DFT results

We ran DFT (PBEsol) on Gd6TaO12 (R-3, #148) and found that its lattice constant a is 9.833 Å, its lattice constant c is 9.380 Å, its density is 8.350 g/cm³ and its mean distance to the nearest neighbour is 2.140 Å. We ran r2SCAN meta-GGA on KGaPbS4 (I-4, #82) (using the KGaSnS4 cell parameters) and found that its bulk modulus is 22 GPa. We ran r2SCAN+rVV10 on PdNiCu3 (C2/c) and found that its density of states within about 0.2 eV of the Fermi level is 0.551 states/eV per atom. When Cu2CdSnSe4 (Ama2) is calculated with PET-OMAD-S (machine-learned potential), the bulk modulus is 56 GPa.